{"formula": "α-V2O5", "sg": "Pmmn", "case": "(100) surface, 8.8 Å film", "xc": "r²SCAN+D3(BJ)-ATM", "remark": "doubtful: the cell isn't fully relaxed", "valence band maximum below the vacuum level [eV]": 7.43}
{"formula": "MgMn2Cl6", "sg": "C2/m", "case": "neutral Cl vacancy (next to 3 Mn), 36-atom cell, from the pure elements", "xc": "SevenNet-l3i5 (machine-learned potential)", "remark": "not the ground state; doubtful: it includes the strain energy of another functional's geometry", "E_f [eV]": 2.37}
{"formula": "dihafnium silicide", "sg": "P-62m, no. 189", "xc": "DFT-r2SCAN", "single-crystal elastic constant C33 [GPa]": 208.5, "single-crystal elastic constant C44 [GPa]": 106.7, "Poisson's ratio (Hill)": 0.240, "longitudinal acoustic velocity (polycrystalline average) [km s⁻¹]": 4.862, "S-wave velocity of the polycrystalline material [km s⁻¹]": 2.843, "θ_D^el [K]": 352.6}
{"formula": "Rb2AgAuH6", "sg": "I4/mmm", "case": "(100) surface, 11.7 Å film", "xc": "DFT (LDA)", "valence band maximum below the vacuum level [eV]": 4.87}
{"formula": "Mg2Ag2In", "case": "film, in (100) orientation,, ~8 Å thick, indexed on the ordered crystal's axes, outermost Ag replaced by Cu", "xc": "HISS", "work function φ [eV]": 3.78}
{"formula": "AuCoS2", "sg": "P63/mmc, no. 194", "case": "(11-20) surface, 5.0 Å thick layer", "xc": "DFT-HSE06", "valence band maximum below the vacuum level [eV]": 5.98}
{"formula": "IrB", "sg": "Cmcm", "case": "Co substituting for Ir, 1 in 16", "xc": "DFT-r2SCAN", "average DOS within approximately ±0.4 eV of the Fermi level [states/eV per atom]": 0.139}
{"formula": "NaHgSe", "sg": "C2/m, no. 12", "case": "(010) surface, 10.7 Å thick layer", "xc": "DFT-PBEsol", "surface energy per unit area [J/m^2]": 0.23}
{"formula": "BaSI", "sg": "C2/m, no. 12", "xc": "HSEsol+SOC", "calculated E_g (direct) [eV]": 2.722, "harmonic mean of the directional hole effective masses [m_0]": 1.738}
{"formula": "TiIrO4", "sg": "I41md", "xc": "DFT-r2SCAN", "volume [Å³/atom]": 10.6}
{"formula": "MgZn2O3", "sg": "P-3m1", "case": "(11-20) surface, 7.5 Å film", "xc": "DFT-r2SCAN", "surface energy per unit area [J/m^2]": 1.99}
{"formula": "Ru2Ni3PtAl6", "sg": "P4/mmm", "xc": "DFT-r2SCAN", "average DOS within approximately ±0.4 eV of the Fermi level [states/eV per atom]": 0.356}
{"formula": "Zr2Fe3Si", "sg": "P63/mmc", "case": "(10-10) surface, 4.3 Å film", "xc": "r²SCAN+rVV10", "remark": "doubtful: it includes the strain energy of another functional's geometry", "surface energy per unit area [J/m^2]": 2.63}
{"formula": "Cr3B2", "sg": "P4/mbm, no. 127", "case": "H_i (q = 0) defect, 30-site supercell", "xc": "optB86b-vdW", "average DOS within approximately ±0.4 eV of the Fermi level [states/eV per atom]": 0.784}
{"formula": "ZrSn2S3Se3", "sg": "P3m1, no. 156", "case": "P_S defect (site 3 of 3), substituted fraction x = 1/12", "xc": "HSE06+D3(BJ)", "calculated E_LUMO − E_HOMO [eV]": 0.315, "total spin magnetic moment of the cell [μB]": 1, "maximum atom-resolved spin moment [μB]": 0.441}
{"formula": "K4OBr2", "sg": "I4/mmm, no. 139", "case": "(100) surface, 5.1 Å thick layer", "xc": "vdW-DF2", "remark": "doubtful: it includes the strain energy of another functional's geometry", "surface energy per unit area [J/m^2]": 0.23}
{"formula": "TiBr2I", "sg": "Cmcm", "case": "Ni substituting for Ti, 1 in 8", "xc": "rVV10", "lattice parameter a [Å]": 11.38, "b-axis lattice constant [Å]": 6.984, "cell parameter along the c axis [Å]": 6.164, "average bond length at the dopant site (8 nearest neighbors) [Å]": 2.768, "relative change in mean atomic volume [%]": -0.237}
{"formula": "La6ZnIn", "sg": "I4/mmm, no. 139", "case": "(100) surface, 10.6 Å thick layer", "xc": "DFT-r2SCAN", "avg. NN distance r_NN [Å]": 3.302, "slab thickness between the outermost nuclei [Å]": 8.525, "shortest interatomic contact [Å]": 3.208}
{"formula": "NaLiSiH6", "sg": "P312", "case": "neutral H vacancy, 72-atom cell", "xc": "evGW@r²SCAN", "remark": "doubtful", "calculated largest E_g near the Fermi energy [eV]": 2.741}
{"formula": "Ba6RuOsN6O", "sg": "R3", "xc": "PBEsol+DMFT", "calculated E_gap [eV]": 0.00}
{"formula": "HfCoAs", "sg": "Pnma, no. 62", "case": "V_Co (q = 0) defect, 24-atom supercell, referenced to the pure elements", "xc": "DFT-HSE06", "remark": "doubtful: it includes the strain energy of another functional's geometry", "E_f [eV]": 0.46}
{"formula": "CoPt2Ni4", "case": "film, in (100) orientation,, ~8 Å thick, indexed on the ordered crystal's axes, outermost Pt replaced by Fe", "xc": "DFT-PBEsol", "magnetic moment [μB/atom]": 1.10}
{"formula": "RhGaSe3", "sg": "P21/m", "case": "sheet, 3 layers", "xc": "DFT (LDA)", "conduction band minimum below the vacuum level [eV]": 4.97}
{"formula": "BaInAs", "sg": "Pnma", "case": "(001) surface, 9.5 Å film", "xc": "PET-OMat-S (machine-learned potential)", "surface energy per unit area [J/m^2]": 0.39}